Computed values

HfSnO4 (P2_1/m), (010) in-plane biaxial strain of -1% / PBEsol / lattice constant a 5.382 Å / lattice constant b 3.473 Å / lattice constant c 7.453 Å / density 8.779 g/cm³ / mean distance to the nearest neighbour 2.039 Å / shortest distance from Hf to its first shell of neighbours 2.024 Å
HgSO4 (mercuric sulfate) (Pmn2_1) / MACE-MPA-0 (machine-learned potential) / shear modulus (Hill average) 17.69 GPa / Young's modulus (Hill average) 47.31 GPa
GeSi2O6 (C222) / PBE / lattice constant a 5.162 Å / lattice constant b 9.096 Å / lattice constant c 5.693 Å / density 2.793 g/cm³ / mean distance to the nearest neighbour 1.636 Å / shortest distance from Ge to its first shell of neighbours 1.744 Å
WS2 (tungsten disulfide), 2D form, biaxial in-plane strain ε = +0.5% / PBE / energy relative to the unstrained cell 0.848 meV/atom / mean in-plane stress, positive in tension 0.862 N/m